Computed values

| Compound | Symmetry | Functional | Result |
|---|---|---|---|
| monoclinic Ca2TiReO6 | P21/c | HSE | net magnetization 0.00 Bohr magnetons per atom |
| Ag$_{2}$TeI$_{4}$ | P4$_{2}$/mnm | r²SCAN | mean atomic volume 42.8 Å³ per atom |
| MnTi$_{2}$Cl$_{6}$ | P$\bar{3}$m1 | r²SCAN+U+rVV10 | density 2.93 g/cm^3; formation energy with respect to competing phases 0 meV atom⁻¹ |
| Ba$_{3}$Zr$_{2}$O$_{7}$ | I4/mmm | r²SCAN+rVV10 | E$_{form}$ -3.54 eV/atom |